Computed values

vdW-DF-cx run on intermetallic Hg2PdCu3 (P-3m1, trigonal) (remark: doubtful: it includes the strain energy of another functional's geometry) finished: mixing energy relative to PdCu and HgCu in the Pm-3m structure = -38.54 meV per atom